Computed values

With r2SCAN+rVV10, we obtain for L12 Ni3Si(111)/hexagonal MnTe(0001) a minimum distance across the interface d_min of 2.50 Å and an interface dipole Δ of -0.08 eV.

Calculations on orthorhombic AlTaO4(010)/orthorhombic SrCaSi(100) with r2SCAN+rVV10 yield a work of separation of 1.43 J m⁻², a minimum distance across the interface d_min of 2.36 Å and an interface dipole Δ of 1.03 eV.

With r2SCAN+rVV10 with HSE06 band edges, we obtain for the orthorhombic ScAlN2(010) [wurtzite (10-10)]/tetragonal BaO2(001) heterojunction a valence band offset (ScAlN2 relative to BaO2) of 1.13 eV and a conduction band offset (ScAlN2 relative to BaO2) of 1.49 eV.

Calculations on W2C(111) (ζ-Fe2N structure) covered by CuAu(101) with r2SCAN+rVV10 yield a work of separation of 2.99 J m⁻², a W_ad (capped at 2γ_metal) of 2.81 J m⁻², an equilibrium contact angle of 0 ° and a vertical distance across the interface of 1.56 Å.

Calculations on monolayer PbI2 on HfTe2 with r2SCAN+rVV10 yield a rigid work of separation of 0.180 J m⁻², an out-of-plane spacing between the 2D layer and the electrode of 3.714 Å, a contact work function of 4.878 eV and a change in vacuum level upon adsorption of the 2D material of -0.072 eV.

With r2SCAN meta-GGA, we obtain for copper containing dissolved vanadium at 450 kelvin a grain boundary segregation free energy of -0.337 eV, a minimum segregation energy of -0.405 eV and a solute misfit volume of 3.911 Å³.

With r2SCAN+rVV10 with dielectric-dependent hybrid r2SCAN band edges, we obtain for the hexagonal InN(11-20)/tetragonal BaTiO3(110) heterojunction (remark: this method missed its lab check) a valence band offset (InN relative to BaTiO3) of 1.75 eV and a conduction band offset (InN relative to BaTiO3) of -1.12 eV.

Calculations on ZrH on 3C-SiC(110) with r2SCAN with HSE06 band edges (remark: this method failed its lab check) yield an electron Schottky barrier of 0.66 eV and a hole Schottky barrier of 1.56 eV.